First-principles data

CuOsO3 (copper osmium oxide) (R-3c, No. 167) was studied in HSE, where its largest atomic moment equals 1.19 μB and its magnetisation equals 0.00 T.

Within r²SCAN, FeCoSi (C2/m) (remark: the magnetic order is undecided) is found to have a largest atomic moment of 2.91 μB, a magnetisation of 0.00 T and a size of the spin polarisation at Fermi level of 0.00 %.